Computed values

| formula | symmetry | method | result |
|---|---|---|---|
| Cu$_{2}$MgO$_{4}$ | I4$_{1}$/a | r²SCAN | effective mass of conduction electrons within the a–b plane 1.5 m_e; electron effective mass m$_{e}$* along the c direction 4.2 m_e |
| Al$_{5}$IrRh$_{4}$ | P4/mmm | r²SCAN | compression modulus 223 GPa |